Simulation summary

Compound, System, Theory, Remark, Atomic s spin population ρ_s in the PAW sphere [electrons]
low-density amorphous InGaZnO₄ (4.75 g/cm³), "H atom (neighbours Zn at 1.63 Å (which has 2 O), In at 1.97 Å (5 O); nearest O at 2.86 and 2.88 Å) at an O vacancy holding one H (charge 0; as H on metal; the missing O was bonded to 2 In and 1 Zn; nearest metals Zn at 1.7 Å, In at 2.3 Å, In at 2.4 Å, Ga at 3.2 Å and Ga at 3.7 Å)", LAK on r2SCAN geometries, a learned potential made the glass; this form is never the stable one in HSE06, 0.023